DFT results

| formula | case | method | remark | transition-state energy relative to the separated reactants [eV] | activation barrier relative to the adsorbed state [eV] | ΔE‡ shift of the TS level by the inhibitor (inhibited − uninhibited, best site on each) [eV] | final-state energy with products adsorbed, relative to reactants at infinite separation [eV] |
|---|---|---|---|---|---|---|---|
| methylated amorphous SiO2 (a model of SiOCH), with 2.8 Si-CH3 and 1.4 OH per nm² | reaction O-H* + Ru(tmm)(CO)3 → O-Ru(CO)3(tmm·H)* (Ru(tmm)(CO)3 = tricarbonyl(trimethylenemethane)ruthenium) at a full inhibitor layer of octylphosphonic acid (bound by OctPO3H2 + OH* → PC8H18O3* + H2O; 0.7 per nm²), 1.45 nm² cell | rev-vdW-DF2//r²SCAN+rVV10 | not checked against measurements; one patch of a glass that a learned potential made; the slab may have a lower form | 1.93 | 2.49 | 1.46 | 1.02 |
| bare Ru(0001) | reaction MoO2Cl2 → MoOCl2* + O* at a full inhibitor layer of pyridine (bound by pyridine → pyridine*; 2.5 per nm²), 1.57 nm² cell | rev-vdW-DF2//r²SCAN+rVV10 | not checked against measurements | -0.06 | 1.80 | 2.46 | -1.01 |